First-principles data

Crystal & Space group & System & Method & Remark & Energy relative to the unstrained structure [meV atom⁻¹] & avg. in-plane stress (+ = tension) [GPa] \\
\hline
GeSi5 & P2/c & biaxially strained by +1% in the (001) plane & Tersoff (force field) & - & 1.822 & 1.414 \\
AuRhGeS4 & Imma & biaxially strained by -0.75% in the (100) plane & DFT-PBEsol & - & 1.176 & -1.292 \\
ScZr2Rh4Zn & R-3m & biaxially strained by -3% in the (11-20) plane & PET-MAD-S 1.6 (machine-learned potential) & - & 23.25 & -8.193 \\
defect chalcopyrite CdAl2Se4 & I-4 & biaxially strained by +1.6% in the (001) plane & DFT (LDA) & - & 1.728 & 0.691 \\
Cu4Ge2TeSSe4 & Cm & biaxially strained by -3% in the (010) plane & DFT-PBEsol & - & 15.27 & -3.680 \\
hexagonal diamond Si & P63/mmc & -3.6% biaxial strain in the (11-20) plane, other dimensions held & PET-OMat-S (machine-learned potential) & - & 39.20 & -8.976 \\
L21 MnCo2Ge & - & biaxially strained by +2% in the (111) plane & HISS & doubtful & 7.583 & 4.464 \\
MgBe3Se4 & P-43m & +3% equibiaxial strain in (001), other strain components zero & PET-OMat-S (machine-learned potential) & - & 15.10 & 3.864 \\